Computed values

Ni₃InP₅ (Pmn2₁, #31) / r²SCAN+rVV10 / mean atomic volume: 14.5 A^3/atom